Simulation summary

According to DFT-r2SCAN, calcium manganese nickel arsenide (CaMnNiAs2) [I-4m2, No. 119] has a bulk modulus B of 50.0 GPa.
According to r²SCAN+U+rVV10, V6O5F19 [P1, No. 1] has an average Bader volume of V of 6.4 Å3, an average Bader volume of O of 13.6 Å3 and an average Bader volume of F of 13.8 Å3.